DFT results

| formula | case | theory | remark | Born effective charge Z* of Nb (average) [e] | Born effective charge Z* of Zr (average) [e] | Born effective charge Z* of Ba (average) [e] | Born effective charge Z* of O (average) [e] |
|---|---|---|---|---|---|---|---|
| tetragonal ZrO₂:Ba,Nb (P42/nmc, 3.12% Ba and 6.25% Nb relative to all cations) | cell and ions relaxed to zero stress, single Zr₂₉Nb₂BaO₆₄ SQS cell | r²SCAN+rVV10 | the tetragonal cell is distorted, and is tetragonal only on average; the cell is held, and may deform if free | 6.16 | 5.46 | 2.86 | -2.71 |